Computed values

r²SCAN predicts that hexagonal Ac3MgAlS7 (P63, #173) (anion: S) has a reaction energy for hydrolysis to H2S of -0.75 eV per H₂O.